Computed values

Si9C(100) surface [#44], 5.5 Å film / PBEsol / electronic density of states near the Fermi level (within about 0.2 eV) 0.238 states/eV per atom
8H-zinc monosulfide [#186] / PBE / unit-cell parameter a 3.848 angstrom / c-axis lattice parameter 25.17 angstrom; vs experiment: a = 3.82, c = 24.96 Å (8H)
Cd5S4Se [#8], Mn_{Cd} center (site 3 of 5), 1 in 15 / HSE03 / calculated largest spacing between adjacent energy levels near the Fermi level 1.633 eV / calculated energy separation between the highest filled and lowest empty states 1.633 eV / net magnetic moment of the simulation cell (spin only) 5 μ_B / largest atomic spin magnetic moment 4.410 μ_B
BC8 germanium(110) surface, 7.4 Å film, hydrogen-capped / LDA (remark: doubtful: it includes the strain energy of another functional's geometry) / surface energy γ relative to the bulk crystal and gas-phase H2 0.119 J/m²
CdHgTe2(100) surface [#31], 9.2 Å film / HSEsol / calculated band gap 1.86 eV
indium monophosphide (InP), (110) face, 12.5 Å film / PBE+D3(BJ) / ionization potential 5.04 eV; vs experiment: ionisation energy = 5.69 eV (zincblende, (110) face, 300 K, photoemission)
zinc-blende carborundum(110) surface, 9.2 Å film, hydrogen-capped / PET-MAD-S 1.6 (machine-learned potential) / surface energy γ relative to the bulk crystal and gas-phase H2 0.073 J/m²
Fe3PtNi2(100) surface [#12], 7.7 Å film / PBEsol / average nearest-neighbor distance 2.425 angstrom / extent of the slab's atomic coordinates along the surface normal 6.169 angstrom / minimum interatomic distance 2.360 angstrom
C15 ScAl2, Hf_{Sc} center, 25% Hf / r2SCAN / unit-cell parameter a 7.519 angstrom / average distance from the impurity site to the 16 nearest atoms 3.142 angstrom / relative variation of the volume per atom -1.489 %
oxovanadium(V) phosphate (VPO5) [#12], Va_{P}^× center, 28-atom cell / PBEsol / net magnetic moment of the simulation cell (spin only) 1 μ_B / largest atomic spin magnetic moment 0.513 μ_B
Ta2NbAl9(100) surface [#12], 6.8 Å film / PBE / WF 4.19 eV
In2Ga4As3N3 [Cm] / PBE / electronic density of states near the Fermi level (within about 0.4 eV) 0.072 states/eV per atom / E_mix (ref. InGa2N3 and InGa2As3, both Cmc21) 187.5 meV atom⁻¹
IrRhNiAl3(110) surface [#99], 8.4 Å film / PBE / WF 4.86 eV
WMoTe4 [P-6m2] / LDA / formation energy per atom -0.22 eV atom⁻¹
Sc2SnO5 [Cmcm] / PBEsol / unit-cell parameter a 3.924 angstrom / b 10.41 angstrom / c-axis lattice parameter 10.43 angstrom / density ρ 4.502 g/cm3 / average nearest-neighbor distance 2.027 angstrom / minimum interatomic distance 1.995 angstrom
Sc3CoC4(100) surface [#71], 3.4 Å film / r2SCAN / average nearest-neighbor distance 1.773 angstrom / extent of the slab's atomic coordinates along the surface normal 3.517 angstrom / minimum interatomic distance 1.381 angstrom